Relaxed structures from a DFT study of Zr at the Σ7 (111) twist grain boundary in fcc Cu

They can include metastable forms and reference structures, such as a clean host or a free molecule. Learned potentials proposed many of the starting structures, and made any amorphous part.

A periodic cell (Cu272Zr), relaxed in r2SCAN with the first 42 atoms held:
273
Lattice="10.0342 5.7932 0 -10.0342 5.7932 0 0.9193 1.8469 27.0566" pbc="T T T"
Cu -2.649 2.04 0.041
Cu -4.966 2.892 0.038
Cu 1.723 2.892 0.038
Cu -0.711 3.716 0.015
Cu 5.978 3.716 0.015
Cu -7.898 6.226 0.034
Cu -1.209 6.226 0.034
Cu 5.481 6.226 0.034
Cu -5.994 7.833 0.041
Cu 0.696 7.833 0.041
Cu -1.621 8.685 0.038
Cu 2.634 9.509 0.015
Cu -0.296 1.278 0.087
Cu -3.052 4.601 0.088
Cu 3.637 4.601 0.088
Cu -5.489 5.315 0.107
Cu 1.201 5.315 0.107
Cu 7.89 5.315 0.107
Cu -3.64 7.071 0.087
Cu 3.049 7.071 0.087
Cu 0.293 10.394 0.088
Cu 1.228 2.668 24.914
Cu -2.705 5.989 24.91
Cu 3.984 5.988 24.91
Cu -4.551 7.746 24.891
Cu 2.138 7.746 24.891
Cu 8.828 7.746 24.891
Cu -2.117 8.461 24.914
Cu 4.572 8.461 24.914
Cu 0.64 11.782 24.91
Cu 3.565 3.552 24.982
Cu -0.69 4.374 24.962
Cu -5.063 5.232 24.956
Cu 1.626 5.232 24.956
Cu -6.964 6.836 24.963
Cu -0.274 6.836 24.963
Cu 6.415 6.836 24.963
Cu 0.22 9.345 24.982
Cu 6.91 9.345 24.982
Cu -4.034 10.167 24.962
Cu 2.655 10.167 24.962
Cu -1.718 11.024 24.956
Cu 2.633 1.771 2.117
Cu 0.25 2.615 2.109
Cu -2.139 3.418 2.104
Cu 4.55 3.42 2.106
Cu -4.521 4.249 2.13
Cu 2.168 4.248 2.13
Cu -6.939 5.081 2.111
Cu -0.25 5.079 2.108
Cu 6.439 5.081 2.111
Cu -9.315 5.926 2.128
Cu -2.627 5.927 2.125
Cu 4.064 5.927 2.127
Cu -5.021 6.735 2.131
Cu 1.669 6.734 2.129
Cu 8.357 6.733 2.131
Cu -0.711 7.564 2.113
Cu 5.978 7.563 2.117
Cu -3.095 8.41 2.108
Cu 3.597 8.409 2.109
Cu 1.208 9.212 2.104
Cu -1.176 10.043 2.13
Cu 1.199 1.483 4.178
Cu -1.189 2.305 4.175
Cu -3.574 3.13 4.177
Cu 3.115 3.131 4.179
Cu -5.967 3.965 4.176
Cu 0.721 3.962 4.175
Cu -1.673 4.788 4.167
Cu 5.018 4.789 4.175
Cu -4.057 5.617 4.183
Cu 2.634 5.617 4.182
Cu 9.322 5.617 4.184
Cu -6.45 6.442 4.179
Cu 0.24 6.439 4.169
Cu 6.929 6.441 4.18
Cu -2.144 7.278 4.171
Cu 4.546 7.277 4.179
Cu -4.533 8.103 4.176
Cu 2.16 8.1 4.173
Cu -0.229 8.925 4.176
Cu -2.624 9.759 4.176
Cu 1.674 10.582 4.173
Cu -0.236 1.186 6.24
Cu 1.675 2.84 6.238
Cu -0.72 3.669 6.226
Cu -3.106 4.494 6.235
Cu 3.586 4.495 6.239
Cu -5.493 5.324 6.24
Cu 1.198 5.319 6.234
Cu 7.887 5.324 6.242
Cu -1.193 6.149 6.225
Cu -7.883 6.151 6.237
Cu 5.497 6.152 6.241
Cu -3.576 6.984 6.227
Cu 3.111 6.979 6.237
Cu -5.97 7.806 6.239
Cu 0.721 7.798 6.222
Cu 7.408 7.803 6.24
Cu -1.668 8.636 6.234
Cu 5.02 8.634 6.238
Cu -4.06 9.466 6.238
Cu 2.631 9.463 6.234
Cu 0.241 10.289 6.237
Cu 0.23 2.557 8.286
Cu -2.158 3.374 8.296
Cu 4.539 3.372 8.304
Cu -4.543 4.201 8.301
Cu 2.154 4.193 8.301
Cu -6.928 5.032 8.298
Cu -0.238 5.028 8.285
Cu 6.455 5.037 8.303
Cu -2.626 5.861 8.281
Cu 4.064 5.855 8.297
Cu -5.002 6.691 8.285
Cu 1.678 6.675 8.289
Cu 8.368 6.689 8.306
Cu -7.405 7.511 8.301
Cu -0.714 7.505 8.28
Cu 5.97 7.514 8.303
Cu 3.579 8.344 8.298
Cu -3.104 8.352 8.294
Cu 1.189 9.151 8.275
Cu -1.191 9.998 8.301
Cu 0.718 11.65 8.298
Cu -1.668 4.74 10.336
Cu 5.024 4.734 10.349
Cu -4.039 5.558 10.338
Cu 0.251 6.387 10.345
Cu -2.158 7.229 10.334
Cu 4.521 7.229 10.35
Cu 2.138 8.02 10.35
Cu -0.254 8.839 10.339
Cu 1.666 10.495 10.336
Cu 1.173 1.441 10.352
Cu -1.21 2.277 10.366
Cu -3.599 3.078 10.374
Cu 3.098 3.059 10.381
Cu 0.711 3.922 10.353
Cu 2.632 5.538 10.357
Cu -6.421 6.398 10.355
Cu 6.946 6.406 10.364
Cu -4.526 8.059 10.366
Cu -2.62 9.718 10.365
Cu 4.055 9.714 10.371
Cu -0.704 11.353 10.37
Cu -1.191 6.148 12.347
Cu 1.627 2.898 12.442
Cu -0.676 3.657 12.438
Cu -3.004 4.401 12.414
Cu 3.647 4.401 12.419
Cu -5.363 5.223 12.429
Cu 5.497 6.147 12.355
Cu 3.088 6.814 12.419
Cu -3.6 6.866 12.406
Cu 9.657 6.951 12.416
Cu -1.77 8.554 12.444
Cu 2.66 9.273 12.406
Cu -4.007 9.476 12.445
Cu 0.169 10.113 12.381
Cu 1.194 5.322 12.451
Cu 7.893 5.292 12.458
Cu -5.88 7.822 12.456
Cu 0.695 7.761 12.455
Cu 7.345 7.795 12.472
Cu 4.964 8.572 12.456
Zr -7.887 6.092 12.643
Cu 3.997 9.961 14.55
Cu 0.3 1.712 14.639
Cu 2.644 2.477 14.61
Cu -1.739 3.31 14.583
Cu 0.691 4.143 14.574
Cu -3.651 5.028 14.612
Cu 3.047 5.044 14.617
Cu -5.527 6.613 14.588
Cu 1.196 6.645 14.588
Cu 7.89 6.627 14.586
Cu -3.084 7.504 14.625
Cu 3.604 7.533 14.617
Cu -0.699 8.272 14.586
Cu 5.985 8.268 14.61
Cu -5.085 9.109 14.589
Cu 1.591 9.167 14.577
Cu -2.641 9.922 14.571
Cu -0.255 10.852 14.601
Cu -1.224 5.758 14.663
Cu 5.471 5.759 14.666
Cu 2.13 11.565 15.075
Cu -0.273 3.068 16.675
Cu 2.127 3.89 16.671
Cu -2.182 4.685 16.683
Cu 4.504 4.685 16.681
Cu 0.231 5.523 16.674
Cu 6.926 5.517 16.668
Cu -4.057 6.362 16.682
Cu 2.616 6.377 16.676
Cu 9.313 6.36 16.684
Cu -1.684 7.178 16.682
Cu 4.999 7.18 16.68
Cu -5.994 7.994 16.682
Cu 0.692 7.991 16.673
Cu 7.398 7.991 16.673
Cu -3.618 8.842 16.664
Cu 3.073 8.863 16.665
Cu -1.23 9.648 16.653
Cu 5.483 9.647 16.66
Cu -6.381 5.509 16.81
Cu -8.395 7.25 16.816
Cu 1.11 10.428 16.823
Cu -3.116 3.569 18.745
Cu 3.558 3.58 18.746
Cu 5.952 4.409 18.737
Cu 1.658 5.255 18.746
Cu 4.044 6.067 18.741
Cu -0.261 6.887 18.749
Cu 6.435 6.887 18.738
Cu -4.56 7.716 18.742
Cu 2.13 7.729 18.741
Cu 8.827 7.721 18.744
Cu -2.183 8.543 18.738
Cu 4.522 8.552 18.738
Cu -1.686 11.024 18.738
Cu 1.165 2.791 18.787
Cu -0.737 4.418 18.751
Cu -4.996 5.228 18.788
Cu -2.636 6.061 18.751
Cu -6.942 6.895 18.796
Cu 0.192 9.345 18.792
Cu 2.613 10.198 18.789
Cu 0.694 11.86 18.796
Cu -1.688 3.289 20.814
Cu 0.7 4.139 20.824
Cu -3.589 4.941 20.828
Cu 3.088 4.951 20.811
Cu -1.215 5.773 20.82
Cu 5.474 5.772 20.806
Cu -5.515 6.605 20.828
Cu 1.169 6.614 20.812
Cu 7.861 6.604 20.803
Cu -3.131 7.427 20.805
Cu 3.563 7.433 20.8
Cu 10.252 7.436 20.823
Cu -7.431 8.266 20.832
Cu -0.754 8.252 20.828
Cu 5.951 8.257 20.81
Cu -5.04 9.084 20.807
Cu 1.649 9.082 20.827
Cu -2.648 9.916 20.805
Cu 4.051 9.915 20.825
Cu -0.262 10.738 20.831
Cu 2.13 11.564 20.842
Cu -0.244 3.016 22.868
Cu 2.139 3.848 22.895
Cu -2.159 4.644 22.89
Cu 4.527 4.647 22.882
Cu 0.218 5.496 22.883
Cu 6.907 5.491 22.874
Cu -4.088 6.319 22.868
Cu 2.6 6.323 22.861
Cu -8.384 7.131 22.879
Cu -1.699 7.127 22.873
Cu 4.995 7.129 22.865
Cu -6.007 7.975 22.887
Cu 0.678 7.974 22.887
Cu 7.372 7.972 22.88
Cu -3.592 8.805 22.86
Cu 3.1 8.804 22.867
Cu -1.212 9.635 22.893
Cu 5.484 9.633 22.893
Cu 1.18 10.437 22.896
Cu 3.565 11.283 22.888
Cu -0.748 12.115 22.868

A periodic cell (Cu272Zr), relaxed in r2SCAN with the first 42 atoms held:
273
Lattice="10.0342 5.7932 0 -10.0342 5.7932 0 0.9193 1.8469 27.0566" pbc="T T T"
Cu -2.649 2.04 0.041
Cu -4.966 2.892 0.038
Cu 1.723 2.892 0.038
Cu -0.711 3.716 0.015
Cu 5.978 3.716 0.015
Cu -7.898 6.226 0.034
Cu -1.209 6.226 0.034
Cu 5.481 6.226 0.034
Cu -5.994 7.833 0.041
Cu 0.696 7.833 0.041
Cu -1.621 8.685 0.038
Cu 2.634 9.509 0.015
Cu -0.296 1.278 0.087
Cu -3.052 4.601 0.088
Cu 3.637 4.601 0.088
Cu -5.489 5.315 0.107
Cu 1.201 5.315 0.107
Cu 7.89 5.315 0.107
Cu -3.64 7.071 0.087
Cu 3.049 7.071 0.087
Cu 0.293 10.394 0.088
Cu 1.228 2.668 24.914
Cu -2.705 5.989 24.91
Cu 3.984 5.988 24.91
Cu -4.551 7.746 24.891
Cu 2.138 7.746 24.891
Cu 8.828 7.746 24.891
Cu -2.117 8.461 24.914
Cu 4.572 8.461 24.914
Cu 0.64 11.782 24.91
Cu 3.565 3.552 24.982
Cu -0.69 4.374 24.962
Cu -5.063 5.232 24.956
Cu 1.626 5.232 24.956
Cu -6.964 6.836 24.963
Cu -0.274 6.836 24.963
Cu 6.415 6.836 24.963
Cu 0.22 9.345 24.982
Cu 6.91 9.345 24.982
Cu -4.034 10.167 24.962
Cu 2.655 10.167 24.962
Cu -1.718 11.024 24.956
Cu 2.633 1.771 2.114
Cu 0.249 2.615 2.106
Cu -2.14 3.417 2.105
Cu 4.552 3.42 2.105
Cu -4.52 4.249 2.131
Cu 2.168 4.249 2.131
Cu -6.938 5.08 2.108
Cu -0.251 5.079 2.109
Cu 6.44 5.081 2.115
Cu -9.316 5.925 2.125
Cu -2.625 5.928 2.126
Cu 4.065 5.926 2.132
Cu -5.02 6.735 2.128
Cu 1.669 6.731 2.129
Cu 8.356 6.733 2.131
Cu -0.71 7.562 2.114
Cu 5.978 7.562 2.121
Cu -3.093 8.41 2.11
Cu 3.597 8.406 2.109
Cu 1.208 9.209 2.101
Cu -1.176 10.041 2.131
Cu 1.197 1.484 4.168
Cu -1.192 2.306 4.173
Cu -3.576 3.131 4.185
Cu 3.116 3.132 4.176
Cu -5.966 3.962 4.173
Cu 0.718 3.961 4.173
Cu -1.676 4.788 4.17
Cu 5.02 4.787 4.181
Cu -4.054 5.619 4.181
Cu 2.634 5.614 4.19
Cu 9.32 5.615 4.181
Cu -6.447 6.442 4.168
Cu 0.24 6.434 4.173
Cu 6.929 6.441 4.187
Cu -2.14 7.278 4.175
Cu 4.545 7.275 4.186
Cu -4.528 8.103 4.175
Cu 2.159 8.093 4.171
Cu -0.227 8.919 4.173
Cu -2.621 9.758 4.183
Cu 1.674 10.577 4.162
Cu -0.24 1.187 6.227
Cu 1.673 2.841 6.227
Cu -0.727 3.674 6.228
Cu -3.107 4.497 6.244
Cu 3.588 4.491 6.249
Cu -5.488 5.324 6.227
Cu 1.196 5.313 6.242
Cu -7.882 6.148 6.209
Cu -1.192 6.147 6.232
Cu 5.497 6.149 6.249
Cu -3.567 6.985 6.231
Cu 3.109 6.974 6.248
Cu -5.964 7.806 6.228
Cu 0.72 7.787 6.227
Cu 7.407 7.805 6.249
Cu -1.663 8.634 6.241
Cu 5.019 8.633 6.25
Cu -4.056 9.464 6.247
Cu 2.63 9.454 6.222
Cu 0.241 10.28 6.223
Cu 7.888 5.324 6.252
Cu 0.211 2.573 8.263
Cu -2.165 3.377 8.313
Cu 4.542 3.368 8.314
Cu -4.542 4.204 8.31
Cu 2.149 4.189 8.309
Cu -6.922 5.025 8.256
Cu -0.241 5.032 8.303
Cu 6.455 5.032 8.316
Cu -2.618 5.857 8.301
Cu 4.062 5.851 8.311
Cu -4.976 6.693 8.265
Cu 1.677 6.665 8.306
Cu 8.366 6.69 8.315
Cu -7.403 7.512 8.262
Cu -0.719 7.499 8.299
Cu 5.97 7.51 8.316
Cu -3.097 8.35 8.309
Cu 3.577 8.34 8.309
Cu 1.183 9.128 8.26
Cu -1.188 9.991 8.306
Cu 0.712 11.644 8.254
Cu 1.13 1.481 10.228
Cu -6.36 6.405 10.238
Cu 1.655 10.453 10.231
Cu -1.212 2.264 10.395
Cu 3.093 3.05 10.384
Cu -3.599 3.071 10.386
Cu 0.71 3.92 10.377
Cu -1.664 4.734 10.369
Cu 5.019 4.732 10.37
Cu -4.039 5.549 10.369
Cu 2.634 5.533 10.372
Cu 0.252 6.388 10.374
Cu 6.946 6.396 10.383
Cu -2.162 7.224 10.367
Cu 4.524 7.226 10.369
Cu 2.146 8.023 10.379
Cu -4.531 8.058 10.392
Cu -0.255 8.843 10.37
Cu -2.618 9.714 10.378
Cu 4.057 9.714 10.371
Cu -0.704 11.344 10.362
Cu -7.879 6.13 11.97
Cu -3.061 4.405 12.425
Cu 3.628 4.374 12.433
Cu -1.192 6.146 12.387
Cu 5.5 6.147 12.383
Cu 9.801 6.844 12.44
Cu -3.627 6.874 12.435
Cu 3.071 6.858 12.425
Cu -4.031 9.425 12.442
Cu 2.661 9.425 12.444
Cu 0.318 10.194 12.404
Cu 1.609 2.736 12.466
Cu -0.681 3.629 12.465
Cu -5.507 5.292 12.469
Cu 1.221 5.257 12.462
Cu 7.912 5.276 12.464
Cu -6.02 7.738 12.5
Cu 0.712 7.764 12.472
Cu 7.411 7.779 12.479
Cu -1.721 8.593 12.462
Cu 4.967 8.59 12.457
Zr 2.132 11.609 14.403
Cu 2.644 2.634 14.645
Cu -1.786 3.352 14.6
Cu 0.676 4.147 14.593
Cu -3.619 5.039 14.639
Cu 3.067 5.093 14.624
Cu 1.17 6.582 14.598
Cu 7.873 6.611 14.593
Cu -5.379 6.683 14.625
Cu -3.024 7.511 14.637
Cu 3.624 7.51 14.63
Cu -0.692 8.247 14.612
Cu 6.012 8.22 14.606
Cu 1.61 9.01 14.603
Cu -5.084 9.127 14.589
Cu -2.706 9.91 14.577
Cu 4.139 9.878 14.596
Cu -0.393 10.747 14.624
Cu 0.15 1.794 14.665
Cu -1.218 5.76 14.703
Cu 5.47 5.76 14.694
Cu -0.272 3.075 16.707
Cu 2.12 3.895 16.7
Cu -2.176 4.684 16.717
Cu 4.501 4.685 16.7
Cu -6.438 5.516 16.696
Cu 0.232 5.528 16.706
Cu 6.927 5.51 16.687
Cu -4.057 6.355 16.712
Cu 2.613 6.376 16.691
Cu 9.313 6.353 16.676
Cu -8.386 7.212 16.711
Cu -1.687 7.174 16.715
Cu 5.005 7.18 16.701
Cu -5.998 7.994 16.682
Cu 0.692 7.993 16.698
Cu 7.398 7.99 16.685
Cu -3.618 8.837 16.676
Cu 3.079 8.856 16.669
Cu -1.229 9.639 16.682
Cu 5.492 9.648 16.685
Cu 1.155 10.472 16.695
Cu 5.951 4.408 18.748
Cu 2.133 7.728 18.749
Cu 8.824 7.716 18.748
Cu 4.519 8.55 18.747
Cu 2.61 10.204 18.75
Cu -1.685 11.028 18.746
Cu 1.172 2.77 18.774
Cu -3.123 3.57 18.76
Cu 3.56 3.578 18.756
Cu -0.732 4.414 18.77
Cu -5.021 5.232 18.769
Cu 1.66 5.248 18.763
Cu -2.644 6.06 18.77
Cu 4.044 6.066 18.754
Cu -6.948 6.889 18.755
Cu -0.259 6.894 18.767
Cu 6.434 6.885 18.75
Cu -4.562 7.721 18.75
Cu -2.178 8.549 18.754
Cu 0.21 9.364 18.768
Cu 0.7 11.856 18.752
Cu -1.692 3.288 20.82
Cu 0.702 4.131 20.829
Cu -3.598 4.943 20.831
Cu 3.09 4.948 20.821
Cu -1.215 5.772 20.826
Cu 5.474 5.771 20.813
Cu -5.519 6.605 20.815
Cu 1.171 6.61 20.819
Cu 7.86 6.605 20.811
Cu -3.128 7.431 20.813
Cu 3.562 7.431 20.809
Cu 10.253 7.43 20.811
Cu -7.429 8.259 20.821
Cu -0.746 8.259 20.83
Cu 5.947 8.256 20.817
Cu -5.037 9.084 20.817
Cu 1.651 9.086 20.817
Cu -2.646 9.919 20.814
Cu 4.044 9.917 20.814
Cu -0.257 10.742 20.818
Cu 2.129 11.564 20.815
Cu -0.245 3.011 22.867
Cu 2.139 3.843 22.893
Cu -2.161 4.644 22.893
Cu 4.528 4.646 22.888
Cu 0.218 5.494 22.886
Cu 6.907 5.492 22.878
Cu -4.092 6.321 22.867
Cu 2.599 6.321 22.868
Cu -8.384 7.128 22.871
Cu -1.697 7.128 22.875
Cu 4.994 7.128 22.869
Cu -6.008 7.973 22.885
Cu 0.681 7.976 22.885
Cu 7.37 7.973 22.885
Cu -3.59 8.806 22.867
Cu 3.099 8.806 22.865
Cu -1.209 9.638 22.891
Cu 5.48 9.634 22.891
Cu 1.182 10.44 22.888
Cu 3.562 11.284 22.88
Cu -0.746 12.113 22.866

A periodic cell (Cu272Zr), relaxed in r2SCAN with the first 42 atoms held:
273
Lattice="10.0342 5.7932 0 -10.0342 5.7932 0 0.9193 1.8469 27.0566" pbc="T T T"
Cu -2.649 2.04 0.041
Cu -4.966 2.892 0.038
Cu 1.723 2.892 0.038
Cu -0.711 3.716 0.015
Cu 5.978 3.716 0.015
Cu -7.898 6.226 0.034
Cu -1.209 6.226 0.034
Cu 5.481 6.226 0.034
Cu -5.994 7.833 0.041
Cu 0.696 7.833 0.041
Cu -1.621 8.685 0.038
Cu 2.634 9.509 0.015
Cu -0.296 1.278 0.087
Cu -3.052 4.601 0.088
Cu 3.637 4.601 0.088
Cu -5.489 5.315 0.107
Cu 1.201 5.315 0.107
Cu 7.89 5.315 0.107
Cu -3.64 7.071 0.087
Cu 3.049 7.071 0.087
Cu 0.293 10.394 0.088
Cu 1.228 2.668 24.914
Cu -2.705 5.989 24.91
Cu 3.984 5.988 24.91
Cu -4.551 7.746 24.891
Cu 2.138 7.746 24.891
Cu 8.828 7.746 24.891
Cu -2.117 8.461 24.914
Cu 4.572 8.461 24.914
Cu 0.64 11.782 24.91
Cu 3.565 3.552 24.982
Cu -0.69 4.374 24.962
Cu -5.063 5.232 24.956
Cu 1.626 5.232 24.956
Cu -6.964 6.836 24.963
Cu -0.274 6.836 24.963
Cu 6.415 6.836 24.963
Cu 0.22 9.345 24.982
Cu 6.91 9.345 24.982
Cu -4.034 10.167 24.962
Cu 2.655 10.167 24.962
Cu -1.718 11.024 24.956
Cu 2.65 1.799 2.116
Cu 0.268 2.645 2.104
Cu -2.123 3.447 2.104
Cu 4.568 3.446 2.106
Cu -4.507 4.278 2.131
Cu 2.185 4.277 2.131
Cu -6.924 5.109 2.112
Cu -0.234 5.11 2.112
Cu 6.454 5.109 2.113
Cu -9.299 5.953 2.124
Cu -2.61 5.954 2.126
Cu 4.08 5.954 2.126
Cu -5.006 6.762 2.13
Cu 1.684 6.761 2.13
Cu 8.371 6.762 2.127
Cu -0.697 7.591 2.118
Cu 5.993 7.592 2.117
Cu -3.078 8.436 2.107
Cu 3.611 8.437 2.107
Cu 1.221 9.239 2.106
Cu -1.161 10.069 2.131
Cu 1.23 1.536 4.17
Cu -1.154 2.363 4.165
Cu -3.545 3.187 4.176
Cu 3.148 3.185 4.179
Cu -5.939 4.019 4.176
Cu 0.754 4.02 4.175
Cu -1.64 4.843 4.173
Cu 5.049 4.842 4.176
Cu -4.027 5.673 4.184
Cu 2.664 5.671 4.184
Cu 9.35 5.673 4.177
Cu -6.418 6.497 4.178
Cu 0.271 6.496 4.18
Cu 6.959 6.496 4.178
Cu -2.116 7.33 4.179
Cu 4.574 7.331 4.175
Cu -4.5 8.154 4.176
Cu 2.188 8.154 4.174
Cu -0.201 8.976 4.179
Cu -2.594 9.811 4.177
Cu 1.704 10.634 4.173
Cu -0.19 1.269 6.227
Cu -2.573 2.097 6.221
Cu 1.723 2.917 6.227
Cu -0.666 3.752 6.23
Cu -3.058 4.578 6.236
Cu 3.632 4.575 6.241
Cu -5.447 5.405 6.239
Cu 1.244 5.405 6.241
Cu 7.929 5.403 6.238
Cu -7.836 6.231 6.233
Cu -1.147 6.231 6.237
Cu 5.54 6.231 6.235
Cu -3.535 7.06 6.242
Cu 3.154 7.06 6.238
Cu -5.921 7.885 6.241
Cu 0.766 7.885 6.24
Cu -1.627 8.712 6.24
Cu 5.064 8.716 6.233
Cu -4.015 9.542 6.24
Cu 2.674 9.543 6.234
Cu 0.28 10.371 6.227
Cu 0.302 2.657 8.286
Cu -2.082 3.489 8.288
Cu 4.595 3.482 8.309
Cu -4.478 4.303 8.296
Cu 2.209 4.295 8.288
Cu -6.864 5.135 8.297
Cu -0.171 5.144 8.3
Cu 6.506 5.138 8.302
Cu -2.565 5.966 8.297
Cu 4.122 5.964 8.297
Cu -4.953 6.789 8.306
Cu 1.737 6.793 8.303
Cu 8.429 6.798 8.283
Cu -7.341 7.613 8.296
Cu -0.653 7.619 8.304
Cu 6.051 7.622 8.271
Cu -3.053 8.449 8.303
Cu 3.643 8.449 8.293
Cu 1.243 9.285 8.282
Cu -1.143 10.098 8.295
Cu 0.773 11.759 8.28
Cu 1.26 1.563 10.335
Cu -1.118 2.398 10.35
Cu -3.481 3.212 10.345
Cu 7.044 6.529 10.338
Cu -2.082 7.358 10.348
Cu 4.644 7.363 10.328
Cu 2.203 8.206 10.35
Cu 1.739 10.684 10.333
Cu -0.646 11.476 10.336
Cu 3.168 3.188 10.371
Cu 0.785 4.035 10.355
Cu -1.578 4.881 10.353
Cu 5.085 4.88 10.375
Cu -3.985 5.673 10.352
Cu 2.701 5.668 10.354
Cu -6.364 6.514 10.372
Cu 0.338 6.529 10.379
Cu -4.483 8.186 10.37
Cu -0.185 9.009 10.366
Cu -2.571 9.836 10.367
Cu 4.129 9.827 10.363
Cu -0.196 1.246 12.358
Cu 1.692 2.956 12.44
Cu -0.658 3.743 12.449
Cu 3.713 4.465 12.433
Cu -2.911 4.622 12.417
Cu -1.101 6.326 12.402
Cu 5.726 6.26 12.372
Cu -7.808 6.367 12.397
Cu -3.538 7.039 12.368
Cu -1.682 8.744 12.446
Cu 5.195 8.834 12.394
Cu 2.701 9.71 12.417
Cu 0.386 10.392 12.404
Cu 1.214 5.347 12.455
Cu -5.376 5.399 12.463
Cu 8.042 5.363 12.453
Cu -5.886 7.851 12.474
Cu 7.502 7.901 12.459
Cu 0.7 7.96 12.459
Cu -3.99 9.562 12.457
Zr 3.201 7.084 12.631
Cu 3.974 9.772 14.544
Cu 2.572 2.332 14.59
Cu -1.805 3.208 14.583
Cu 0.627 4.023 14.577
Cu -3.753 4.87 14.618
Cu -1.328 5.618 14.638
Cu 5.326 5.642 14.625
Cu -5.58 6.533 14.604
Cu 1.095 6.533 14.608
Cu 7.79 6.537 14.579
Cu -0.775 8.131 14.599
Cu 5.871 8.084 14.583
Cu -5.134 9.009 14.584
Cu 1.591 8.981 14.57
Cu -2.709 9.838 14.566
Cu -0.382 10.68 14.625
Cu 2.04 11.406 14.627
Cu 0.193 1.58 14.652
Cu 2.937 4.899 14.658
Cu -3.152 7.382 14.656
Cu 3.521 7.373 15.053
Cu -0.33 2.947 16.673
Cu 2.052 3.733 16.684
Cu -2.258 4.579 16.683
Cu 4.444 4.59 16.697
Cu -6.52 5.432 16.662
Cu 0.146 5.403 16.679
Cu 6.867 5.411 16.657
Cu -4.141 6.252 16.677
Cu 9.235 6.256 16.678
Cu -8.432 7.067 16.683
Cu -1.738 7.066 16.683
Cu -6.047 7.913 16.674
Cu 0.648 7.903 16.681
Cu 7.337 7.9 16.673
Cu -3.668 8.749 16.664
Cu -1.274 9.543 16.662
Cu 5.397 9.533 16.663
Cu 1.093 10.394 16.683
Cu 2.501 6.202 16.809
Cu 5.012 7.047 16.816
Cu 2.994 8.814 16.803
Cu -3.18 3.494 18.746
Cu -0.798 4.322 18.75
Cu 5.912 4.334 18.741
Cu -5.084 5.158 18.738
Cu -2.696 5.982 18.743
Cu -6.991 6.823 18.744
Cu -0.301 6.807 18.746
Cu -4.603 7.645 18.735
Cu 8.777 7.64 18.746
Cu -2.215 8.466 18.734
Cu 0.176 9.293 18.746
Cu -1.726 10.943 18.738
Cu 1.119 2.667 18.752
Cu 3.512 3.503 18.752
Cu 1.585 5.132 18.789
Cu 3.995 5.976 18.797
Cu 6.418 6.801 18.788
Cu 2.079 7.644 18.791
Cu 4.474 8.472 18.783
Cu 2.552 10.159 18.786
Cu 0.648 11.785 18.751
Cu -1.732 3.232 20.816
Cu 0.656 4.063 20.824
Cu -3.636 4.894 20.811
Cu 3.052 4.891 20.835
Cu -1.251 5.716 20.81
Cu 5.446 5.714 20.828
Cu 1.134 6.55 20.828
Cu 7.84 6.546 20.822
Cu -5.549 6.556 20.806
Cu -3.158 7.378 20.799
Cu 3.531 7.378 20.835
Cu 10.218 7.377 20.814
Cu -7.465 8.21 20.816
Cu -0.772 8.205 20.809
Cu 5.919 8.204 20.828
Cu -5.069 9.032 20.807
Cu 1.619 9.034 20.829
Cu -2.674 9.862 20.805
Cu 4.013 9.87 20.821
Cu -0.285 10.686 20.814
Cu 2.096 11.525 20.824
Cu -0.266 2.983 22.868
Cu 2.117 3.815 22.894
Cu -2.181 4.618 22.885
Cu 4.51 4.615 22.891
Cu 0.197 5.463 22.882
Cu 6.893 5.461 22.88
Cu -4.106 6.294 22.862
Cu 2.58 6.293 22.876
Cu -8.402 7.106 22.873
Cu -1.713 7.103 22.866
Cu 4.98 7.1 22.879
Cu -6.024 7.948 22.881
Cu 0.662 7.948 22.888
Cu 7.355 7.944 22.888
Cu -3.606 8.778 22.859
Cu 3.084 8.782 22.872
Cu -1.224 9.607 22.885
Cu 5.466 9.61 22.891
Cu 1.166 10.415 22.89
Cu 3.548 11.261 22.88
Cu -0.759 12.083 22.87
